formula & symmetry & case & functional & remark & surface energy [J/m2] \\
\hline
Ag$_{6}$Au$_{7}$ & R$\bar{3}$m, #166 & (10$\bar{1}$1) slab, 4.6-Å-thick slab & vdW-DF-C09 & doubtful: it includes the strain energy of another functional's geometry & 1.36 \\
K$_{2}$SbBr$_{5}$ & C2, #5 & (1 0 0) slab, 11.8-Å-thick slab & GGA-PBEsol & - & 0.14 \\
Cu$_{4}$Ni$_{2}$Ca & I4/mmm, #139 & (1 0 1) slab, 7.6-Å-thick slab & HISS & doubtful: it includes the strain energy of another functional's geometry & 1.47 \\
WSc & P4/nmm, #129 & (1 0 1) slab, 11.8-Å-thick slab & r2SCAN+SOC & doubtful: it includes the strain energy of another functional's geometry & 2.13 \\
La4RhPd & P4/mcc & (101) surface, 9.5 Å film & r2SCAN+SOC & doubtful: it includes the strain energy of another functional's geometry & 0.74 \\
FeCr$_{4}$ & C2/m, #12 & (1 0 0) slab, 11.5-Å-thick slab & DFT-LDA & doubtful: it includes the strain energy of another functional's geometry & 4.18 \\
Sn$_{3}$YLa$_{4}$ & I4/mcm, #140 & (1 0 1) slab, 11.1-Å-thick slab & MACE-MPA-0 (machine-learned potential) & - & 0.77 \\
Ag$_{3}$Pd$_{4}$ & I4/mmm, #139 & (0 0 1) slab, 14.0-Å-thick slab & PET-OMat-S (machine-learned potential) & - & 0.87 \\
Pt$_{4}$La$_{4}$Sr & I4/m, #87 & (1 0 0) slab, 9.5-Å-thick slab & HSE & doubtful: it includes the strain energy of another functional's geometry & 0.66 \\
ordered Zr$_{0.75}$Ti$_{0.25}$N & I4/mmm, #139 & (1 0 0) slab, 4.5-Å-thick slab & r2SCAN+SOC & - & 1.53 \\
Zn5Se2Te3 & Imm2 & (100) surface, 4.2 Å film & r²SCAN & - & 0.27 \\
SnS & P4/nmm & (110) surface, 8.8 Å film & MACE-MPA-0 (machine-learned potential) & - & 0.20 \\
PtRb$_{2}$Te$_{2}$ & Immm, #71 & (1 0 0) slab, 8.0-Å-thick slab & HSE & doubtful: it includes the strain energy of another functional's geometry & 0.69 \\
GaZr$_{2}$Y & Cmcm, #63 & (1 1 0) slab, 8.3-Å-thick slab & HISS & doubtful: it includes the strain energy of another functional's geometry & 1.64 \\
ordered Cs$_{0.75}$Na$_{0.25}$Te & Immm, #71 & (0 1 0) slab, 12.9-Å-thick slab & GGA-PBEsol & - & 0.28 \\
MnCo4Pd & P2/m & (110) surface, 4.4 Å film & SevenNet-l3i5 (machine-learned potential) & - & 1.62 \\
Mg3WRh4 & I4/mmm & (100) surface, 10.9 Å film & r²SCAN & - & 1.93 \\
tysonite-type BiF$_{3}$ & - & (0001) slab, 10.7-Å-thick slab & HISS & doubtful: it includes the strain energy of another functional's geometry & 0.28 \\
NaO & Cmce, #64 & (1 1 0) slab, 4.3-Å-thick slab & N12-SX & doubtful: it includes the strain energy of another functional's geometry & 0.56 \\
CuPt$_{3}$Sc$_{3}$Ge$_{2}$ & P$\bar{6}$2m, #189 & (10$\bar{1}$0) slab, 22.7-Å-thick slab & r2SCAN+SOC & doubtful: it includes the strain energy of another functional's geometry & 1.81 \\
Pd2Al & I4/mmm & (110) surface, 14.5 Å film & HSE & doubtful: it includes the strain energy of another functional's geometry & 1.47 \\
NiRh$_{2}$Ge & Fm$\bar{3}$m, #225 & (1 1 0) slab, 6.2-Å-thick slab & HSE & doubtful: it includes the strain energy of another functional's geometry & 1.14 \\
ordered Ba$_{0.5}$Ca$_{0.5}$O & Pnma, #62 & (0 1 0) slab, 7.3-Å-thick slab & HSE & - & 0.85 \\
Al$_{8}$Rh & I4/mmm, #139 & (0 0 1) slab, 7.9-Å-thick slab & HSE & doubtful: it includes the strain energy of another functional's geometry & 1.12 \\
Ga$_{2}$Y$_{4}$O & I4/mmm, #139 & (1 0 0) slab, 4.5-Å-thick slab & BEEF-vdW & doubtful: it includes the strain energy of another functional's geometry & 1.02 \\
Rh2CoCu2Al5 & Amm2 & (010) surface, 8.3 Å film & GGA-PBEsol & - & 1.62 \\
VMoO5 & Cm & (010) surface, 7.4 Å film & r²SCAN & - & 0.77 \\
B2 FeSi & - & (1 1 0) slab, 17.4-Å-thick slab & HSE & doubtful: it includes the strain energy of another functional's geometry & 2.11 \\
Pd$_{3}$Fe & I4/mmm, #139 & (1 0 0) slab, 3.8-Å-thick slab & HSE & doubtful: it includes the strain energy of another functional's geometry & 1.47 \\
Ti$_{2}$Y$_{2}$O$_{5}$S$_{2}$ & I4/mmm, #139 & (1 0 1) slab, 3.7-Å-thick slab & HSE & - & 0.70 \\
CaPdCuGa2 & I-4m2 & (100) surface, 6.4 Å film & r2SCAN+SOC & - & 1.09 \\
InLaMg$_{2}$Si & I4mm, #107 & (1 0 0) slab, 6.6-Å-thick slab & PET-OMAD-S (machine-learned potential) & - & 0.92 \\